Simulation summary

## X₁-La₂SiO₅(101̄)/orthorhombic Ag₃AsS₄(010) interface
r2SCAN+rVV10 with HSE06 band edges results
barrier height for holes going from La₂SiO₅ to Ag₃AsS₄: -1.26 eV
barrier height for electrons going from Ag₃AsS₄ to La₂SiO₅: 3.39 eV

## TaSi₂/CdZnTe₂(110)
r²SCAN results
interface energy per unit area: 1.64 J/m²

## tetragonal SnO₂(110)/monoclinic HgCdO₂(100) interface
r2SCAN+rVV10 with HSE06 band edges results
barrier height for holes going from SnO₂ to HgCdO₂: -1.81 eV
barrier height for electrons going from HgCdO₂ to SnO₂: -0.808 eV

## Ba₂YTaO₆ (space group I4/m), partner: Al(001), face: (0 0 1)
r2SCAN with HSE06's edges results
Φ_Bn (Al(001) contact, r2SCAN with HSE06 band edges): 1.50 eV
Schottky barrier height for holes φ_Bp against aluminum (001), calculated with r2SCAN and HSE06 band-edge positions: 3.59 eV